Computed values

We ran r2SCAN+rVV10 on Pt3S2 (Immm, orthorhombic) and found that its formation energy is -0.23 eV per atom.
We ran r²SCAN on Mg2HgSe3 (Imm2, orthorhombic) and found that its formation energy is -1.05 eV per atom.
We ran r²SCAN on Be4Si11H21 (P-1, triclinic) and found that its formation energy is 0.01 eV per atom.
When C12H14BN (P1, triclinic) is calculated with r2SCAN+D4, the formation energy is 0.04 eV per atom.
When Co3P (P4/nmm, tetragonal) is calculated with PBEsol, the formation energy is -0.46 eV per atom.
When AlTi4Si2N8 (R3m, rhombohedral) is calculated with PBEsol, the formation energy is -1.53 eV per atom.
We ran r²SCAN on Ti4Ge2N7 (P-3m1) and found that its formation energy is -1.24 eV per atom.
We ran PBEsol on Ta2MoCN2 (P3m1, trigonal) and found that its formation energy is -0.91 eV per atom.
We ran r²SCAN on Mn2CoB (Pnma) and found that its formation energy is -0.16 eV per atom.
When Hf4BeB7 (P-6m2, hexagonal) is calculated with r²SCAN, the formation energy is -0.98 eV per atom.
We ran r²SCAN on CaFeO3 (P21/m, monoclinic) and found that its formation energy is -2.20 eV per atom.
When Ca2Al3O6 (I-43m, cubic) is calculated with HSE06, the formation energy is -3.03 eV per atom.
We ran r2SCAN+rVV10 on CsInO2 (P41212, tetragonal) and found that its formation energy is -1.72 eV per atom.
We ran r²SCAN on PdAlGe (F-43m, cubic) and found that its formation energy is -0.45 eV per atom.
We ran r2SCAN+rVV10 on Hg2GaCl5 (Cmme, orthorhombic) and found that its formation energy is -0.97 eV per atom.
When TiV2 (P-3m1, trigonal) is calculated with r2SCAN+rVV10, the formation energy is 0.02 eV per atom.
We ran r²SCAN on K12WO6 (P-3, trigonal) and found that its formation energy is -1.23 eV per atom.
When Be2GeS4 (I-42m, tetragonal) is calculated with r²SCAN, the formation energy is -0.83 eV per atom.
When CaRh2P2 (I4/mmm, tetragonal) is calculated with revTPSS, the formation energy is -0.96 eV per atom.
When Ag3HgVO4 (P1, triclinic) is calculated with r²SCAN, the formation energy is -1.18 eV per atom.
We ran r2SCAN+rVV10 on wurtzite-derived orthorhombic ZnSnN2 (Pna21, orthorhombic) and found that its formation energy is -0.15 eV per atom.
We ran r²SCAN on Be4SnAs11 (C2/m) and found that its formation energy is -0.16 eV per atom.
When HfO2 (I4/m, tetragonal) is calculated with PBE0, the formation energy is -3.43 eV per atom. In the lab, HfO2 (phase not stated) shows a formation enthalpy of -1140 kJ/mol (293 K).
When Bi4AsO4Te (Cmmm) is calculated with r²SCAN, the formation energy is -0.79 eV per atom.
We ran r²SCAN on Sr4ThRh4Ge4H5F (I-4m2, tetragonal) and found that its formation energy is -1.03 eV per atom.
When CuNi3O4 (Cmmm, orthorhombic) is calculated with r2SCAN+U, the formation energy is -1.09 eV per atom.
When rutile RuO2 is calculated with r²SCAN, the formation energy is -1.21 eV per atom. In the lab, it shows a formation enthalpy of -72.8 kcal/mol (298 K).
We ran HSE06+D3 on GeTe2Se2S6O18F6 (P-1, triclinic) and found that its formation energy is -1.32 eV per atom.
When MgWO4 (C2/m, monoclinic) is calculated with r2SCAN+U, the formation energy is -2.57 eV per atom. In the lab, MgWO4 (P2/c) shows a formation enthalpy of -366.3 kcal/mol (298 K).
We ran r²SCAN on BaTa2Si4O14 (Cmm2) and found that its formation energy is -3.12 eV per atom.
When SrCa2Co3N3 (P42/mmc, tetragonal) is calculated with r²SCAN, the formation energy is -0.67 eV per atom.
We ran r²SCAN on Ag2MgF8 (P21/c, monoclinic) and found that its formation energy is -1.88 eV per atom.